First-principles data

[ωB97M-V/SMD//B3LYP-D4] breaking of the Cd-Te bond in a cluster model of CdTe, Cd(OH)(H₂O)₂-TeH, on reaction with OH⁻ in the aqueous phase, 3 additional explicit water molecules, 1 M etchant, hydrolysis (remark: this method missed its lab check; the metal has fewer neighbors than in many solids, so may react far more easily than its film; the metal may hold too few waters; ωB97M-V's barriers on metals are below measured ones): Gibbs energy barrier at 25 °C (largest rise from the reactants or any minimum reached first) = 56.0 kJ/mol, log10 of the Eyring rate per bond in s⁻¹ (25 °C, 1 mol/L of etchant) = 3.0
[r2SCAN+rVV10] 5-fold site on the GaF₃(01-12) surface, reaction Ga* + F* + Htfac(g) → Ga(tfac)* + HF(g) (tfac = trifluoroacetylacetonate) at a top Ga atom (originally bonded to 5 F), 2.01 nm² surface cell (remark: not checked against measurements): reaction energy of the ligand's uptake = -1.23 eV
[rev-vdW-DF2] the reaction Mo((CH3)3CN)2Cl2* + B* → Mo((CH3)3CN)2Cl* + BCl* on Mo(110) precovered with 24.0 B per nm², 1.75 nm² cell (remark: this method missed its lab check on clean surfaces' barriers; the barrier may be far too high, as the path may not begin at the reactant's lowest pose; the search may have missed a lower arrangement of the layer; the clean surface was searched harder than the layer; the clean surface's cell may differ in width): energy of the transition state less that on the clean surface, both relative to the gas = 2.99 eV
[DD-PBE0 on HSE06 geometries] HfO2 (Pca21), La on Hf's site, charge +2, spin 3/2, about C1 symmetry, nucleus: O with 2 Hf at 2.09 to 2.10 Å, 1 O at 2.26 Å and 1 La at 2.44 Å, 4.39 Å from the atom with the most spin (remark: a lower, rearranged state exists; the ground state is unsure; the defect's images may have set the spin's place; the electron may be partly the host's own): isotropic ¹⁷O hyperfine coupling a = -18.0 MHz, axial ¹⁷O hyperfine coupling b (A∥ = a + 2b) = -24.0 MHz, quadrupole coupling eQVzz/h of ¹⁷O = -7.35 MHz, net spin on the atom (in its Voronoi cell) = 0.453 electrons
[RPBE//rev-vdW-DF2] surface reaction RuOF₄_ads → RuOF₃_ads + F_ads on Ru(0001) with 5.9 × 10¹⁴ cm⁻² of preadsorbed CH₃, surface cell area 1.02 nm² (remark: the saddle has no imaginary mode on a rigid slab; any barrier to entering the layer is left out): energy of the transition state relative to the gas-phase reactant = -1.91 eV
[HSE06-D3(BJ)//r2SCAN+rVV10] hydroxylated α-cristobalite SiO₂(101) with 4.9 single silanols per nm², reaction O-Mn(iPr-amd)* + H2 → O-MnH* + HiPr-amd (co-reactant's ligand exchange; following O-H* + Mn(iPr-amd)2 → O-Mn(iPr-amd)* + HiPr-amd; the grafted Mn is bonded to one O and one OH of the surface; iPr-amd = N,N'-diisopropylacetamidinato), 1.63 nm² surface cell (remark: r2SCAN+rVV10 missed its lab check on barriers; a lower path may exist): activation barrier (from the adsorbed state) = 1.03 eV, transition-state energy (relative to the separated reactants) = 0.93 eV, reverse barrier (from the adsorbed products) = 0.99 eV, overall barrier (largest rise from any state to a later one, desorption included) = 1.55 eV
[r2SCAN ΔSCF on HSE06 geometries] SiO₂/Al₀.₂₅Ga₀.₇₅N system (polar Al₀.₂₅Ga₀.₇₅N orientations), N atom (bonded to 1 H at 1.01 Å, 1 Al at 1.91 Å and 2 Ga at 1.97 Å; bonded to the added H; 6.1 Å into the Al0.25Ga0.75N from the interface at the N face (000-1) of Al0.25Ga0.75N) at interstitial H (charge +1; 5.1 Å into the Al0.25Ga0.75N from the interface at the N face (000-1) of Al0.25Ga0.75N) in a stack (remark: atoms' shifts narrowly missed their lab check; one small model of the interface): core-level N 1s binding-energy shift (relative to the mean line inside the Al0.25Ga0.75N without the defect) = 1.25 eV
[rev-vdW-DF2] bare Au(111) surface, ordered monolayer of the phosphonic acid C11H23O3P (R-PO(OH)2 → RPO3H* + ½ H2, R = undec-10-enyl), 1-molecule cell, 3.43 molecules/nm² (remark: this kind of calculation missed its lab check; such tilts were far too large; without the herringbone reconstruction): tilt of the tails from the surface normal = 54 degrees
[r2SCAN on HSE06 geometries] HZO (HfZrO₄) (Pc), La–Sr complex (La(Zr)–Sr(Hf)), polar orthorhombic phase, Hf and Zr in alternate (001) planes, charge 0, spin 1/2, about C1 symmetry, nucleus: Sr with 8 O at 2.31 to 3.11 Å, part of the defect, 5.73 Å from the atom with the most spin (remark: the defect's images may have set the spin's place): quadrupole coupling eQVzz/h of ⁸⁷Sr = -49.7 MHz, net spin on the atom (in its Voronoi cell) = 0.000 electrons
[rev-vdW-DF2 on r2SCAN+rVV10 geometries] one Br atom on free-standing monolayer h-BN with a four-atom hole (one N and its three neighbours) (remark: r2SCAN+rVV10 missed the one such barrier measured; bonds of the sheet break open; the top is no saddle, but the path's highest minimum; partly strain, at r2SCAN+rVV10's lattice constant): energy relative to the free atom (at the transition state for passing through) = -1.19 eV, energy relative to ½ Br2 (at the transition state for passing through) = 0.05 eV, energy relative to an adatom on the pristine sheet (at the transition state for passing through) = -0.60 eV
[PBEsol (partly with r2SCAN force constants) + T-matrix and Boltzmann transport] cubic magnesium oxide (MgO) (Fm-3m), C in an interstitial position (Cᵢ), q = +4, n_def = 1 × 10²⁰ cm⁻³, no scattering by free carriers (remark: the same calculation in r2SCAN missed its lab check on dopants that give free carriers; the defect's scattering is probably a little low): mean phonon-defect scattering rate (2 THz) = 14 ns⁻¹, mean phonon-defect scattering rate (3 THz) = 59 ns⁻¹, mean phonon-defect scattering rate (4 THz) = 340 ns⁻¹, mean phonon-defect scattering rate (6 THz) = 250 ns⁻¹, mean phonon-defect scattering rate (8 THz) = 310 ns⁻¹, mean phonon-defect scattering rate (12 THz) = 380 ns⁻¹
[DD-PBE0 on HSE06 geometries] zircon (ZrSiO₄), Al–H complex (Al(Si)–Hᵢ), charge +1, spin 1/2, about C1 symmetry, nucleus: Al with 4 O at 1.68 to 1.81 Å, part of the defect, 1.81 Å from the atom with the most spin (remark: the isotropic part lacks core polarization): isotropic ²⁷Al hyperfine coupling a = -21.1 MHz, axial ²⁷Al hyperfine coupling b (A∥ = a + 2b) = 1.48 MHz
[HSE06 + transition-state theory with r2SCAN prefactors] V_O defect in amorphous InGaZnO₄ with a low density of 5.24 g/cm³, sample #3, 168 atoms (remark: a learned potential made the glass; not checked against measurements; corrected for the glass's own relaxation): log10 of the defect's diffusivity in cm²/s (at 100 °C, Fermi level at the conduction band minimum, with trapping at charge 0) = -22.4, log10 of the defect's diffusivity in cm²/s (at 200 °C, Fermi level at the conduction band minimum, with trapping at charge 0) = -17.6, log10 of the defect's diffusivity in cm²/s (at 300 °C, Fermi level at the conduction band minimum, with trapping at charge 0) = -14.6, log10 of the defect's diffusivity in cm²/s (at 400 °C, Fermi level at the conduction band minimum, with trapping at charge 0) = -12.5
[LDA + Kubo-Greenwood on PBEsol geometries] cubic aluminum (Al) (Fm-3m), randomly distributed substitutional Ag on Al sites, 12.0 defects per 100 lattice sites, static lattice, directionally averaged: residual resistivity = 9.6 μΩ cm, residual resistivity per defect concentration = 0.80 μΩ cm per % of sites
[HSE06//r2SCAN+rVV10] initially clean Si(111)-(2×2) adatom–rest-atom surface after adsorption of 2.6 Cl atoms per nm², reaction Cl(g) → Cl(surface), 1.53 nm² surface cell (remark: r2SCAN+rVV10 missed its lab check on metals; a rebuilt layer, which a real surface needn't reach): mean reaction energy (from zero up to this coverage) = -4.09 eV
[r2SCAN+rVV10] hydrogen-covered (100) face of Si₀.₅Ge₀.₅ (2×1 phase, one H bound to each dimer atom), band of the antisymmetric N-C stretch of CH3 bonded to N (3 modes per cell) at the reacting site after the step Si-H* + Hf(NMe2)4 → Si-Hf(NMe2)3* + HNMe2, cell area 1.2 nm² (remark: one random arrangement of the alloy; the product may have lower forms): harmonic wavenumber (intensity-weighted mean) = 1183 cm-1
[r2SCAN on PBEsol geometries] cubic nickel monoaluminide (NiAl) (Pm-3m), randomly distributed substitutional Nb on Al sites, defect site fraction 6.1/100 overall, 12% on Al sites, spin-polarized with FM initial guess (remark: this functional tends to overestimate metals' moments): density of states at the Fermi level = 0.45 states/(eV atom)
[PBE0-D3(BJ)//ωB97X-D3(BJ) (ωB97X-V for some structures)] formation of Ru(NH₂)₂Cl₄ from RuCl₄ and N₂H₄ by gas-phase oxidative addition (remark: the same calculation in ωB97M-V missed its lab check on activation energies; DFT didn't confirm the whole path; a ground state's spin is unsure; spin-contaminated; a lower saddle may exist): transition-state enthalpy at 298 K (relative to the separated reactants, singlet path, step 1 of 2) = -91.3 kJ/mol
[r2SCAN on HSE06 geometries] α-alumina (R-3c), Hf–Zn complex (Hf(Al)–Zn(Al)), charge +1, spin 1/2, about C1 symmetry, nucleus: Zn with 6 O at 1.91 to 2.19 Å, part of the defect, 1.95 Å from the atom with the most spin (remark: HSE06, which gave the structure, may spread the hole too far): quadrupole coupling eQVzz/h of ⁶⁷Zn = 34.1 MHz, net spin on the atom (in its Voronoi cell) = 0.119 electrons
[r2SCAN on r2SCAN+rVV10 geometries] GeSe₂ in the amorphous state, one Ne atom, at one cell's bottleneck, in a ring of 11 Ge and 11 Se atoms, centred 2.49 Å from the nearest atom of the undisturbed glass, closest contact Ne to Se 2.75 Å (remark: not checked against measurements; a learned potential made the glass; the top is approximate, as no saddle converged): barrier to permeation (highest point of the easiest path through the glass, relative to the free gas) = 0.34 eV, barrier to diffusion (highest point of the easiest path through the glass, relative to the lowest site) = 0.39 eV
[DFT-r2SCAN] m-zirconia, Sr incorporated on the Zr sublattice (Sr(Zr)), net magnetization 2 μB (q = +2), 1 μB (q = +1), metastable geometry for q = +1 (remark: the same atoms are lower as another defect; one charge would lose its carrier to a band): mass-weighted displacement ΔQ between the charge states (+2/+1) = 1.18 amu^½ Å, largest displacement of an atom between the charge states (+2/+1) = 0.06 Å
[DFT-r2SCAN] amorphous Ga-Zn oxide (Ga:Zn = 1:2), Zn atom (bonded to 5 O; 3.04 Å from the defect) at an O vacancy (charge +2; the missing O was bonded to 2 Ga and 1 Zn; nearest metals Zn at 2.8 Å, Ga at 2.9 Å, Ga at 3.0 Å, Zn at 3.0 Å and Ga at 3.3 Å) (remark: such values missed their lab check; a learned potential made the glass; includes a lasting rearrangement of the glass; the sign means little, as η is near 1): quadrupole coupling C_Q of ⁶⁷Zn = 16.0 MHz, field-gradient asymmetry η = 0.97
[rev-vdW-DF2] AlCl₂F* → AlClF* + Cl* on the Al-terminated Ni₂Al₃(10-11) surface (remark: this method puts whole depositions too far uphill): reaction energy (each species adsorbed separately) = 0.13 eV
[r2SCAN+rVV10//rev-vdW-DF2] SiCl2F2 adsorbed on Ru/Si-terminated CsCl-type RuSi(110) precovered with 12.3 F per nm², 0.97 nm² cell (remark: the same calculation in rev-vdW-DF2 missed its lab check on clean surfaces; the surface itself rearranges; the layer rearranges into a lower form than its reference; the layer has a lower arrangement that the search missed; may include a further rebuilding of the surface): adsorption energy (negative if bound) = -0.54 eV, change in adsorption energy from the clean surface (positive if weaker) = -0.12 eV